First-principles data

[HLE17] InSbSe2 (R3m): computed Eg^dir = 0.601 eV
[LDA] Cs2LiScCl6 (Fm-3m): computed Eg^dir = 3.643 eV
[HSE06] BaHfAsPO8 (Cm), +2.4% biaxial strain in the (100) plane, other dimensions held: computed Eg^dir = 6.342 eV, strain energy = 8.919 meV/atom, average of the two in-plane principal stresses (tension taken as positive) = 3.973 GPa
[mBEEF] C2H6Cl2STe (P21), in the unit cell of C2H6Cl2SSe: computed Eg^dir = 2.801 eV
[r2SCAN+rVV10] Zn4SbP3Br4 (Cm), in the unit cell of Zn4SbP3I4 (remark: doubtful: the gap is so narrow that the bands may be crossed or inverted): computed Eg^dir = 0.117 eV
[r2SCAN] Rb3SF (Pm-3m): computed Eg^dir = 2.697 eV
[r2SCAN] ordered Ga0.75Al0.25Se0.5S0.5 (P3m1), +2.4% axial strain along [1-100] at fixed cross-section: computed Eg^dir = 1.848 eV
[PBEsol] Rb2BaPb2Te4 (C2/m): computed Eg^dir = 0.787 eV